Crystal	Symmetry	Case	Method	Result
AuNi3	Imm2	+1% biaxial strain in the (010) plane	LDA	density of states N(E) averaged over approximately EF ± 0.2 eV 1.774 states/eV per atom; average vF 1.659 10⁵ m/s; spin polarization near EF -75.98 %; highest spin moment of any atom 0.533 μ_B
TaTe2	-	sheet	WC	density of states N(E) averaged over approximately EF ± 0.2 eV 1.020 states/eV per atom